Simulation summary

We ran r²SCAN on a Zn atom (bonded to 4 O; 3.75 Å from the defect) at interstitial H (charge -1; as H on metal; nearest metals Zn at 1.7 Å, Ga at 1.7 Å, Zn at 2.8 Å, Zn at 2.9 Å and Ga at 3.1 Å) in amorphous In-Ga-Zn oxide (In:Ga:Zn = 5:1:3) (remark: such values missed their lab check; a learned potential made the glass; usually not the lowest form at this charge; includes a lasting rearrangement of the glass) and found that its ⁶⁷Zn NQCC (C_Q) is 24.4 MHz and its η (EFG) is 0.23.

We ran rev-vdW-DF2 on orthorhombic Rh2Si (space group Pnma, no. 62) and found that its maximum phonon frequency without LO-TO splitting is 366 cm-1, its zero-point energy is 0.038 eV/atom and its lattice vibrational entropy at T = 298 K per mol of formula units is 86.6 J/(mol K).

When erbium-doped tetragonal ZrO2 (space group P42/nmc) with Er on 6.25% of its cation sites and compensating vacancies on 1.56% of its O sites (epitaxially strained to the (111) plane of the polar phase at -2% biaxial strain, in its own lowest-energy orientation, single Zr30Er2O63 SQS) is calculated with r2SCAN+rVV10, the mean BEC of Er is 3.99 e, the mean BEC of Zr is 5.41 e and the mean BEC of O is -2.70 e.

We ran r²SCAN on O at the (10-13)[1-210] symmetric tilt grain boundary in hcp Ru (one solute atom per 0.67 nm²) (remark: this method missed its lab check) and found that its energy change on moving the solute from an interstitial site in bulk Ru to the most stable segregation site is -1.08 eV.